DFT results

crystal & space group & case & functional & remark & result \\
\hline
monoclinic HfO2 & P21/c & N on O's site next to Ti on Hf's site, charge +2, spin 1/2, on the O site with 3 Hf at a mean 2.08 Å, about C1 symmetry, nucleus: O with 1 Ti at 1.93 Å and 2 Hf at 2.13 to 2.20 Å, 2.46 Å from the atom with the most spin & HSE06 & - & Fermi contact hyperfine coupling a$_{iso}$ of ¹⁷O -12.2 MHz; A$_{dip}$(¹⁷O) (A∥ = A$_{iso}$ + 2A_dip) -9.33 MHz; C$_Q$(¹⁷O) -1.93 MHz; asymmetry parameter of the electric-field-gradient (EFG) tensor 0.39; Voronoi atomic spin population ρ 0.056 electrons; s contribution to the site's PAW-sphere spin magnetisation 0.002 electrons \\
α-Al2O3 & R-3c & Hf on Al's site next to Hf on Al's site, charge 0, spin 1, about Ci symmetry, nucleus: O with 3 Al at 1.83 to 1.98 Å and 1 Hf at 2.08 Å, 2.08 Å from the atom with the most spin, mean of 2 alike & DD-PBE0 on HSE06 geometries & the ground state is unsure & Fermi contact hyperfine coupling a$_{iso}$ of ¹⁷O -3.56 MHz; A$_{dip}$(¹⁷O) (A∥ = A$_{iso}$ + 2A_dip) -1.04 MHz; Voronoi atomic spin population ρ 0.039 electrons \\
ordered Hf$_{0.5}$Zr$_{0.5}$O$_2$ & Pc & La–W complex (LaZr–WHf), polar orthorhombic phase, Hf and Zr in alternate (001) planes, charge -3, spin 1, about C1 symmetry, nucleus: O with 1 Hf at 2.02 Å, 1 W at 2.10 Å and 1 La at 2.40 Å, 2.1 Å from the atom with the most spin & PBEsol on HSE06 geometries & - & Fermi contact hyperfine coupling a$_{iso}$ of ¹⁷O -0.17 MHz; A$_{dip}$(¹⁷O) (A∥ = A$_{iso}$ + 2A_dip) 2.37 MHz; Voronoi atomic spin population ρ 0.092 electrons \\
alpha-quartz SiO2 & P3221 & Zr on Si's site next to interstitial Cu, charge +2, spin 1/2, about C1 symmetry, nucleus: O with 2 Si at 1.64 to 1.66 Å and 1 Cu at 2.28 Å, 2.28 Å from the atom with the most spin & PBEsol on HSE06 geometries & - & Fermi contact hyperfine coupling a$_{iso}$ of ¹⁷O -16.2 MHz; A$_{dip}$(¹⁷O) (A∥ = A$_{iso}$ + 2A_dip) -7.51 MHz; C$_Q$(¹⁷O) -4.32 MHz; Voronoi atomic spin population ρ 0.042 electrons \\
hexagonal lanthanum oxide & - & C substitutional on O (CO), charge 0, spin 1, on the O site with 6 La at a mean 2.73 Å, about C2h symmetry, nucleus: O with 4 La at 2.34 to 2.44 Å, 5.08 Å from the atom with the most spin, mean of 2 alike & PBEsol on HSE06 geometries & - & Fermi contact hyperfine coupling a$_{iso}$ of ¹⁷O -1.22 MHz; A$_{dip}$(¹⁷O) (A∥ = A$_{iso}$ + 2A_dip) -0.68 MHz; C$_Q$(¹⁷O) -0.50 MHz; Voronoi atomic spin population ρ 0.008 electrons \\
zircon-type ZrSiO$_4$ & - & F–vacancy complex (FO–VZr), charge 0, spin 1/2, about C1 symmetry, nucleus: O with 1 Si at 1.61 Å and 2 Zr at 2.15 to 2.28 Å, 2.72 Å from the atom with the most spin & HSE06 & this charge is never the stable one & Fermi contact hyperfine coupling a$_{iso}$ of ¹⁷O -1.78 MHz; A$_{dip}$(¹⁷O) (A∥ = A$_{iso}$ + 2A_dip) -4.82 MHz; Voronoi atomic spin population ρ 0.024 electrons; site-projected net spin of p character (PAW sphere) 0.023 electrons \\
monoclinic zirconia & P2$_1$/c & Cl–N complex (ClO–NO), charge +1, spin 1/2, on the O site with 3 Zr at a mean 2.09 Å and the O site with 3 Zr at a mean 2.09 Å, about C1 symmetry, nucleus: O with 4 Zr at 2.19 to 2.31 Å, 2.89 Å from the atom with the most spin & HSE06 & this charge is never the stable one & Fermi contact hyperfine coupling a$_{iso}$ of ¹⁷O -6.77 MHz; A$_{dip}$(¹⁷O) (A∥ = A$_{iso}$ + 2A_dip) -2.85 MHz; C$_Q$(¹⁷O) 0.80 MHz; asymmetry parameter of the electric-field-gradient (EFG) tensor 0.85; Voronoi atomic spin population ρ 0.017 electrons; s contribution to the site's PAW-sphere spin magnetisation 0.001 electrons \\
HfSiO4 & I41/amd & B on Si's site next to interstitial H, charge -1, spin 1/2, about C1 symmetry, nucleus: O with 1 Si at 1.65 Å and 2 Hf at 2.08 to 2.26 Å, 2.81 Å from the atom with the most spin & PBEsol on HSE06 geometries & this charge is never the stable one & Fermi contact hyperfine coupling a$_{iso}$ of ¹⁷O -42.7 MHz; A$_{dip}$(¹⁷O) (A∥ = A$_{iso}$ + 2A_dip) -6.49 MHz; C$_Q$(¹⁷O) 2.67 MHz; Voronoi atomic spin population ρ 0.052 electrons \\
tetragonal germanium dioxide & - & Al–Ga complex (AlGe–GaGe), charge 0, spin 1, about Cs symmetry, nucleus: O with 3 Ge at 1.89 to 1.90 Å, 4.91 Å from the atom with the most spin, mean of 2 alike & r2SCAN on HSE06 geometries & in a test radical the isotropic part was over 25% off the all-electron value & Fermi contact hyperfine coupling a$_{iso}$ of ¹⁷O -2.54 MHz; A$_{dip}$(¹⁷O) (A∥ = A$_{iso}$ + 2A_dip) -3.63 MHz \\
monoclinic gallium oxide & - & Fe–In complex (FeGa–InGa), charge 0, spin 5/2, on the Ga site with 6 O at a mean 2.00 Å and the Ga site with 6 O at a mean 2.00 Å, about C1 symmetry, nucleus: O with 2 Ga at 1.84 Å and 1 Fe at 1.97 Å, 1.97 Å from the atom with the most spin & PBEsol on HSE06 geometries & - & Fermi contact hyperfine coupling a$_{iso}$ of ¹⁷O -17.1 MHz; A$_{dip}$(¹⁷O) (A∥ = A$_{iso}$ + 2A_dip) -1.49 MHz; C$_Q$(¹⁷O) 5.61 MHz; Voronoi atomic spin population ρ 0.139 electrons \\
C-type yttrium oxide & - & Ca–Ge complex (CaY–GeY), charge +2, spin 1, on the Y site with 6 O at a mean 2.28 Å and the Y site with 6 O at a mean 2.28 Å, about C1 symmetry, nucleus: O with 3 Y at 2.25 to 2.35 Å, 4.65 Å from the atom with the most spin & DD-PBE0 on HSE06 geometries & - & Fermi contact hyperfine coupling a$_{iso}$ of ¹⁷O -21.7 MHz; A$_{dip}$(¹⁷O) (A∥ = A$_{iso}$ + 2A_dip) -62.2 MHz; C$_Q$(¹⁷O) -15.1 MHz; Voronoi atomic spin population ρ 0.846 electrons \\